Computed values

Formula, Symmetry, System, Functional, Remark, Result
orthorhombic dicalcium silicide, -, hole-type charge carriers, HSE06+SOC, -, Seebeck coefficient at 900 K and a carrier concentration of 1e+18 cm⁻³ 143 μV K⁻¹; Seebeck coefficient at 900 K and a carrier concentration of 1e+19 cm⁻³ 389 μV K⁻¹; Seebeck coefficient at 900 K and a carrier concentration of 1e+20 cm⁻³ 214 μV K⁻¹; Seebeck coefficient at 900 K and a carrier concentration of 1e+21 cm⁻³ 80 μV K⁻¹
PdInTaO6, No. 102, -, r2SCAN, -, phonon contribution to the Helmholtz free energy (T = 50 K) 70 meV/atom; phonon contribution to the Helmholtz free energy (T = 100 K) 68 meV/atom; phonon contribution to the Helmholtz free energy (T = 200 K) 60 meV/atom; phonon contribution to the Helmholtz free energy (T = 298 K) 44 meV/atom; phonon contribution to the Helmholtz free energy (T = 600 K) -38 meV/atom; phonon contribution to the Helmholtz free energy (T = 1000 K) -203 meV/atom
NiAs-type cobalt monoantimonide, No. 194, -, r2SCAN, -, highest lattice vibrational frequency 271 cm-1; first moment of the normalized phonon density of states 163 cm-1; θD (from mean phonon frequency) 313 K; largest phonon band gap 0 cm-1; ZPE 30.3 meV/atom; mass-specific isochoric heat capacity at 298 K 0.261 J/g·K
CrSnO4, C2/m, -, r²SCAN+U and HSE06, -, frequency ω of the strongest infrared-active mode 407 cm-1; integrated IR intensity (strongest peak) 2454 km/mol; sum of IR intensities 8470 km/mol; highest LO frequency of the IR-active modes 830 cm-1
Bi3GeS6, No. 36, -, r²SCAN+rVV10, has imaginary modes; without LO-TO splitting, highest Γ-point phonon frequency 365 cm-1
melilite-type Ca2ZnGe2O7, -, hole-type charge carriers, r²SCAN+SOC, -, Seebeck coefficient at room temperature and a carrier concentration of 1e+18 cm⁻³ 735 μV K⁻¹; Seebeck coefficient at room temperature and a carrier concentration of 1e+19 cm⁻³ 536 μV K⁻¹; Seebeck coefficient at room temperature and a carrier concentration of 1e+20 cm⁻³ 339 μV K⁻¹; Seebeck coefficient at room temperature and a carrier concentration of 1e+21 cm⁻³ 147 μV K⁻¹
clinopyroxene NaMnGe2O6, -, -, r²SCAN+U, -, nearest-neighbour Ge–O distance 1.73 angstrom; nearest-neighbour Mn–O distance 1.92 angstrom; nearest-neighbour Na–O distance 2.34 angstrom
double perovskite barium holmium niobate, -, free carriers (electrons), r²SCAN+SOC, -, Seebeck coefficient at room temperature and a carrier concentration of 1e+18 cm⁻³ -666 μV K⁻¹; Seebeck coefficient at room temperature and a carrier concentration of 1e+19 cm⁻³ -468 μV K⁻¹; Seebeck coefficient at room temperature and a carrier concentration of 1e+20 cm⁻³ -273 μV K⁻¹; Seebeck coefficient at room temperature and a carrier concentration of 1e+21 cm⁻³ -92 μV K⁻¹